formula; space group; theory; result
rhombohedral Sr2Pt6AlB; R-3m, No. 166; r²SCAN; "stiffness matrix element C11 195 GPa; stiffness matrix element C12 87.9 GPa; stiffness matrix element C13 113 GPa; stiffness matrix element C33 190 GPa; stiffness matrix element C44 52.4 GPa; stiffness matrix element C14 -15.5 GPa"
rhombohedral Tl2Zr(BO3)2; R-3m, No. 166; r²SCAN+rVV10; "electron DOS effective mass 4.8 m_0; effective density of states at the conduction band edge at 300 K 2.7e+20 cm^-3; ΔE to next CB 0.54 eV; valence-band hole effective mass 2.1 m_0; hole density-of-states effective mass 4.3 m_0; effective DOS Nv (T = 300 K) 2.2e+20 cm^-3"
orthorhombic MgAl4; Immm, No. 71; r²SCAN; ρλ product along the least favorable axis 6.94 ×10⁻¹⁶ Ω m²
Y2PdZn2; C2/m; r²SCAN; "stiffness matrix element C11 112 GPa; stiffness matrix element C12 68.2 GPa; stiffness matrix element C13 57.8 GPa; stiffness matrix element C22 103 GPa; stiffness matrix element C23 75.5 GPa; stiffness matrix element C33 94.5 GPa"
monoclinic C15H20O2; Cc, No. 9; r²SCAN+SOC; "SOC-induced valence-band spin splitting 0.00 meV; spin-orbit-induced spin splitting in the conduction band 0.00 meV"
monoclinic CsRb2K2P4; C2/m, No. 12; r²SCAN+rVV10; "E above hull 6 meV atom⁻¹; cohesive energy of the solid 2.59 eV atom⁻¹; mass density 3.04 g cm⁻³"
Ba2Ag4Ga3Al; P-4m2; r²SCAN; theoretical E_gap 0.00 eV
tetragonal BaIrPdIn2; P4/nmm, No. 129; r²SCAN; "ratio of absorption cross-section to particle volume for a small sphere suspended in water at wavelengths of 400 to 700 nm 25 μm²/μm³; ratio of absorption cross-section to particle volume for a small sphere suspended in water at wavelengths of 700 to 1350 nm 6.1 μm²/μm³"
monoclinic TiPd2Au2; P21/m, No. 11; r²SCAN; "EFG tensor eigenvalue Vzz for Ti -0.77 ×10²¹ V/m²; EFG asymmetry parameter η at the Ti site 0.41; unsigned quadrupole coupling constant (QCC) of Ti 4.62 MHz; highest zero-field quadrupole resonance frequency of the Ti nuclei 0.972 MHz"
monoclinic KCr5O8; C2/m, No. 12; r²SCAN+U; "effective mass of holes in the b direction 4.6 m_0; effective hole mass along a direction tilted 6° from the normal to the a–b plane 5.2 m_0; mh at 6° to [100] 11 m_0"
TiNb3C2As2; P3m1; r²SCAN; "ε′(633 nm) 0.61; absorptive part ε2 of the complex permittivity for 633 nm light 22"
LiFeSi2O6 pyroxene; C2/c, No. 15; r²SCAN+U; stiffness matrix element C46 0.6 GPa
orthorhombic BaMgHF3; Cmcm, No. 63; r²SCAN shifted to the HSE06 gap; "static index of refraction (electronic only) 1.58; ion-clamped dielectric constant 2.49; refractive index at 589 nm 1.59; birefringence in the long-wavelength limit 0.042; birefringence at a wavelength of 589 nm 0.048; Abbe coefficient 53"
orthorhombic Ca2PdGe3; Fmmm, No. 69; r²SCAN; "plasma energy 3.29 eV; rms band velocity at the Fermi level 5.10 ×10⁵ m/s; λ × ρ0 24.8 ×10⁻¹⁶ Ω m²; ωp,min 2.47 eV; max. plasma freq. 3.78 eV; ρλ product along the best axis 18.7 ×10⁻¹⁶ Ω m²"
tetragonal Mg15In4Sn; P4/mmm, No. 123; r²SCAN; "rigidity modulus 23.8 GPa; Young's modulus 60.9 GPa; transverse contraction ratio 0.28; mass density 3.53 g cm⁻³; incompressibility K 45.5 GPa; universal anisotropy index A^U 0.00"
CaMnZnH6; P63/mmc; r²SCAN; "average Bader volume of Ca 13.4 Å3; average Bader volume of Mn 12.6 Å3; average Bader volume of Zn 12.1 Å3; average Bader volume of H 6.5 Å3"